Simulation summary

c-HfO$_2$ (100) slab in vacuum (Fm-3m, 8 cation layers), uncovered surfaces, symmetry kept fixed by one-shot HSE06 on r2SCAN+rVV10 orbitals and geometries (remark: not checked against measurements; keeps its phase only while its symmetry is held; the k-mesh can miss a band edge) → electron affinity (from the bulk band edge, mean of both faces) 3.41 eV
slab model of the monoclinic ZrO$_2$ (100) surface (P21/c, free-standing, 6 cation layers), oxygen replaced with nitrogen on both faces, 1 × (3 out, 2 in) per face per 28 Å² cell by HSE06 on r2SCAN+rVV10 geometries (remark: not checked against measurements; the k-mesh can miss a band edge) → electron affinity (from the bulk band edge, mean of both faces) 1.29 eV
slab model of the monoclinic Hf$_{0.5}$Zr$_{0.5}$O$_2$ (011) surface (P21/c, free-standing, 8 cation layers), ordering: alternating Hf/Zr planes, in-plane lattice: relaxed, areas: as cut, adsorbates: none by one-shot HSE06 on r2SCAN+rVV10 orbitals and geometries (remark: not checked against measurements; the k-mesh can miss a band edge) → electron affinity (from the bulk band edge, mean of both faces) 1.71 eV
unsupported 4-cation-layer slab model of the rutile (P42/mnm) TiO$_2$ (110) surface, 2×1 lateral supercell (A = 38 Å²), top and bottom surfaces each carrying 2 H$_2$O by one-shot HSE06 on r2SCAN+rVV10 orbitals and geometries (remark: not checked against measurements; sensitive to the arrangement of H; one-shot gaps come out too wide in this compound; the k-mesh can miss a band edge) → electron affinity (mean of both faces) 3.04 eV, theoretical band gap (counting any surface states) 4.1 eV